With a collision-limit estimate on PBE0-D3(BJ), we obtain for the gas-phase reaction SnCl3(NiPr2) → SnCl3 + NiPr2 (remark: not checked against measurements) a log10 of an upper bound on the high-pressure rate constant in s⁻¹ (200 °C) of -5.4, a log10 of an upper bound on the high-pressure rate constant in s⁻¹ (300 °C) of -1.0 and a log10 of an upper bound on the high-pressure rate constant in s⁻¹ (400 °C) of 2.2. Calculations on the gas-phase reaction Rh(acac)(cod) → Rh(cyclo[CH2CH2CHCHCH2CHCHCH])(acac) + H (acac: acetylacetonate, cod: 1,5-cyclooctadiene) with PBE0-D3(BJ) (remark: not checked against measurements) yield a reaction enthalpy at 298 K of 357.1 kJ/mol and a reaction entropy at 298 K and 1 bar of 131 J/(mol K). With HSE06 on r2SCAN geometries, we obtain for an In atom (neighbours O at 2.01, 2.07, 2.09 and 2.17 Å; nearest metal Ga at 3.34 Å; 3.97 Å from the defect) at interstitial H (charge 0; as H on metal; nearest metals Zn at 1.8 Å, Zn at 2.7 Å, Ga at 3.0 Å, Ga at 3.3 Å and Ga at 3.3 Å) in glassy InGaZnO4 (remark: a learned potential made the glass; this form is never the stable one in HSE06) a net s spin on the atom (in its PAW sphere) of 0.000 electrons, a net p spin on the atom (in its PAW sphere) of 0.000 electrons and a net d spin on the atom (in its PAW sphere) of 0.000 electrons. With r2SCAN+rVV10, we obtain for 1L-PtSe2 on polar 1L-CuInP2Se6 (√3×√3 on 1×1 cells, rotated by 30°, the polar layer strained to fit, the polar layer's dipole away from PtSe2, which lies on its side without the Cu) (remark: not checked against measurements) an interlayer binding energy of 17.49 meV/Å², an interlayer spacing between the facing atomic planes of 3.150 Å, an electrostatic potential step (vacuum above minus below) of -0.550 V and an electron transfer from the polar layer to PtSe2 of 5.54 ×10¹² cm⁻². With ωB97M-V//ωB97X-D3(BJ), we obtain for the gas-phase dissociative electron attachment e⁻ + HfCpBr3 → HfCpBr2 + Br⁻ (remark: not checked against measurements) a thermochemical threshold energy at 0 K of 1.04 eV. With r2SCAN ΔSCF on r2SCAN+rVV10 geometries, we obtain for a C atom (in CH3; bonded to 3 H, and to Si of the surface) of reacted Pt(MeCp)Me3 (split into C8H13Pt (on Si) and CH3 (on Si)) on bare Si(100), with buckled dimers (p(2×2)) (coverage 0.85 per nm²) (remark: not checked against measurements; other products may be lower) a core-level C 1s binding-energy shift (relative to C bonded to 3 H and Pt in gaseous Pt(MeCp)Me3) of -0.22 eV, an initial-state part of the C 1s shift (relative to C bonded to 3 H and Pt in gaseous Pt(MeCp)Me3) of 1.11 eV and a final-state (screening) part of the C 1s shift (relative to C bonded to 3 H and Pt in gaseous Pt(MeCp)Me3) of -1.33 eV. With PBEsol on r2SCAN geometries, we obtain for an extra Tl atom in amorphous Si3N4 (Fermi level at mid-gap) (remark: not checked against measurements; a learned potential made the glass; the guest binds to a flaw of the glass in some cells) a most stable charge state of 1 e. Calculations on the 12 O atoms (those within 4 Å of the defect) at an O vacancy (charge 0; the missing O was bonded to 3 In and 1 Ga; nearest metals Ga at 1.6 Å, In at 1.9 Å, In at 2.4 Å, In at 2.4 Å and Ga at 3.5 Å) in amorphous In-Ga-Zn oxide (In:Ga:Zn = 2:1:2) with DFT (r2SCAN) (remark: not checked against measurements; a learned potential made the glass) yield a mean initial-state O 1s binding-energy shift (relative to the same atoms without the defect) of 0.09 eV. With a collision-limit estimate on ωB97M(2)//PBE0-D3(BJ), we obtain for the gas-phase reaction Ni(allyl)(hfac) → Ni(hfac) + allyl (hfac: hexafluoroacetylacetonato) (remark: not checked against measurements; far from the other functionals) a log10 of an upper bound on the high-pressure rate constant in s⁻¹ (200 °C) of -16.1, a log10 of an upper bound on the high-pressure rate constant in s⁻¹ (300 °C) of -9.8 and a log10 of an upper bound on the high-pressure rate constant in s⁻¹ (400 °C) of -5.4. With LAK, we obtain for L12 TiIr3 (space group Pm-3m, No. 221) (remark: not checked against measurements) a Fermi surface area summed over both spins of 36.3 Å⁻², a mean Fermi velocity of 5.86 ×10⁵ m/s and a density of states at the Fermi level of 0.688 states/(eV atom). Calculations on Mo (molybdenum) (space group Im-3m, No. 229) (in compression along [111], other stresses relaxed) with RPBE (remark: past the first instability in r2SCAN) yield a true compressive stress (at 12% compressive strain) of 54.6 GPa, a true compressive stress (at 14% compressive strain) of 69.4 GPa, a true compressive stress (at 16% compressive strain) of 85.3 GPa, a true compressive stress (at 18% compressive strain) of 103.0 GPa, a true compressive stress (at 20% compressive strain) of 125.4 GPa and a true compressive stress (at 22% compressive strain) of 154.9 GPa. With rev-vdW-DF2 on r2SCAN+rVV10 geometries, we obtain for one Ar atom in borophosphosilicate glass with three B and two P to 14 Si (modelled as Si28B6P4O75) (at one cell's bottleneck, in a ring of 7 Si, 1 B, 3 P and 11 O atoms, centred 2.36 Å from the nearest atom of the undisturbed glass, closest contact Ar to O 2.69 Å) (remark: not checked against measurements; the glass is a bond-switching model) a barrier to permeation (highest point of the easiest path through the glass, relative to the free gas) of 0.81 eV and a barrier to diffusion (highest point of the easiest path through the glass, relative to the lowest site) of 1.00 eV.